Calculated properties

hydroxylated monoclinic ZrO2(-111), with 4.5 bridging OH per nm², Se atom (in HSe; bonded to H, and to Zr of the surface; accepting 2 H bonds from O) of reacted H2Se (split into HSe (on Zr) and H (on O)), coverage 0.75 per nm²
functional: HSE06 ΔSCF on r2SCAN+rVV10 geometries
remark: its lab check passed, but had no case like this; its calibration, in a metal, may not carry over; other products may be lower
BE(Se 3d5/2) relative to E_vac of the surface prior to adsorption (single-line experimental calibration): 58.87 eV